bare Ru(0001) versus amorphous Ta2O5 with 4.7 OH per nm², initial uptake of tricarbonyl(trimethylenemethane)ruthenium after the inhibitor aniline (100 Pa; a full layer wherever it stays), precursor at 10 Pa | transition-state theory on r²SCAN+rVV10 (no better than guessing on published processes) (remark: this method missed its lab check on sticking probabilities; first steps on ideal surfaces, not a film's selectivity; one patch of a glass that a learned potential made; the limits are for a further step that takes 1 s or no time; the slab has a lower form; this approach missed its lab check on selectivity; uptake on Ru(0001) may be too high; uptake on Ta2O5 may be too low) | lower limit of log10 of the uptake rate on Ru(0001) over that on Ta2O5 (150 °C) 7.5 | upper limit of log10 of the uptake rate on Ru(0001) over that on Ta2O5 (150 °C) 8.7